Compound & Symmetry & System & Theory & Remark & Formation energy [eV] \\
\hline
ordered ZnSe$_{0.75}$Te$_{0.25}$ & Amm2, orthorhombic & neutral Se vacancy (site 2 of 2), pure-element reservoirs, 32-atom supercell & DFT (LDA) & doubtful: it includes the strain energy of another functional's geometry & 3.8 \\
YFe6Ga6 & Immm & neutral Y-on-Fe antisite (site 2 of 2), 26-atom cell, from the pure elements & PET-OMat-S (machine-learned potential) & - & 2.3 \\